| compound | space group | functional | remark | average first-shell bond length around the Cd site [Å] |
|---|---|---|---|---|
| ordered CdI0.5Cl1.5 | No. 8 | r2SCAN+rVV10 | doubtful: the result may have an error that comes from the set-up or the analysis | 2.691 |